* O vacancy in the near-interface region of the SiO₂/4H-SiC stack with polar interfaces, model 4, 5.1 Å into the amorphous SiO2 from interface 1, the Si face, (0001), of 4H-SiC against SiO2, total charge 0, reaction: Si-Si + a free H atom → Si• + H-Si, or a bridge of H: LC-ωPBE + transition-state theory with a kT/h prefactor (remark: one path at one site in one model; not checked against measurements) log10 of the zero-point-corrected reverse rate per second (at 125 °C) -15.9, log10 of the zero-point-corrected reverse rate per second (at 400 °C) -3.9